Task: estimate the r2SCAN+rVV10 result for a short-circuited TiN(111)/Hf0.5Zr0.5O2(001)/TiN(111) capacitor with a polar Pca2_1 film and Ti-terminated electrodes (N = 8 cation planes, ordered alloy, strained rock-salt TiN fitted to the film, atomically sharp single-domain model, polarization referenced to cubic fluorite, Ta replacing the electrode metal in the plane touching the top interface, polarization directed away from the top interface) (remark: not checked against measurements; the film became distorted at an interface).
Answer: out-of-plane polarization at the film center normalized to the bulk value 89 %